Crystal	Space group	Method	Computed electronic band gap Eg with SOC included [eV]	Mass density [g/cm^3]	Energy relative to the most stable decomposition products [meV/atom]
Ag₈GaAl₇O₁₆	P3̄m1, No. 164	HSE06	2.76	6.41	3
Ba₁₅Zr₄Ti₁₂SnO₄₈	R3m, No. 160	HSE06	3.52	6.03	16